DFT results

Formula	Symmetry	Functional	Remark	ΔHf [eV per atom]	measured
NbSe₈Sn₂Ti	P3m1	HSE06+D3(BJ)	-	-0.73	-
AlCuMg₂	P6₃/mmc	HSE	doubtful: it includes the strain energy of another functional's geometry	-0.09	-
Pb2Zn2Se3Te	P3m1	GGA-PBEsol	-	-0.38	-
Ag2P2O7	C2/m	BEEF-vdW	doubtful: it includes the strain energy of another functional's geometry	-1.43	-
Fe₃Ti	Pm-3m	GGA-PBEsol	-	-0.10	-
C₅H₅FIN	P2₁/m	r2SCAN+D4	-	-0.29	-
Ge₂V	I4/mmm	PET-OMAD-S (machine-learned potential)	-	-0.21	-
Au₇Zn₂	P-31m	GGA-PBEsol	-	-0.09	-
Cu₃InSb₂	Cmcm	PET-OMAD-S (machine-learned potential)	-	-0.02	-
ordered AlP₀.₂₅As₀.₇₅	Amm2	GGA-PBEsol	-	-0.46	-
ZrMn6GaPb5	P-6m2	vdW-DF-cx	not the ground state; doubtful: it includes the strain energy of another functional's geometry	0.22	-
Co₅Pt	P-62m	r2SCAN+rVV10	-	-0.05	-
Ni₇ScZr	Cm	GGA-PBEsol	-	-0.43	-
MnNi₄Y	F-43m	r2SCAN+rVV10	doubtful: it includes the strain energy of another functional's geometry	-0.33	-
Pt9AuSn2	P4/mmm	GGA-PBEsol	-	-0.23	-
NaTlHg2Sb2	P-3m1	GGA-PBEsol	-	-0.11	-
As₂FeNiZr₄	Pm	r²SCAN	-	-0.79	-
Ag₂Pd₃Sn	Cmmm	LDA	doubtful: it includes the strain energy of another functional's geometry	-0.29	-
CoGa₄PtSc₂	Amm2	LDA	doubtful: it includes the strain energy of another functional's geometry	-0.75	-
FeMn₃Ti₄	P4/mmm	PET-OMat-S (machine-learned potential)	-	-0.32	-
MoSe₇TeW₃	P3m1	HSE06+D3(BJ)	doubtful: it includes the strain energy of another functional's geometry	-0.58	-
CTAS (Al₃Ca₃O₁₄Si₂Ta)	-	HSE	-	-3.19	-
As₂GeHf₆	P3	r²SCAN	-	-0.79	-
alpha-ThSi2-type LaSi2	I41/amd	HSE	doubtful: it includes the strain energy of another functional's geometry	-0.71	formation enthalpy -44.4 kcal/mol (298 K)
Al₃Mo₂Nb₄	P-3m1	MACE-MPA-0 (machine-learned potential)	-	-0.14	-
Au₂Bi₂In	P2₁/m	SevenNet-0 (machine-learned potential)	doubtful: it relaxed to a cell whose proportions differ from the given one's by over 8%	-0.09	-
Mo3CrAl2C2	P3m1	rSCAN	doubtful: it includes the strain energy of another functional's geometry	-0.18	-
AgBr₅Mg₂	Cmcm	vdW-DF2	-	-1.44	-
MoNbSe₈Ti₂	Cm	r2SCAN+rVV10	-	-0.98	-
La₃O₂Sn	I4/mmm	r²SCAN	-	-2.46	-
AgAlO2	I-42d	N12	-	-1.88	-
Ir₂MgSe₆	Cmmm	GGA-PBEsol	-	-0.19	-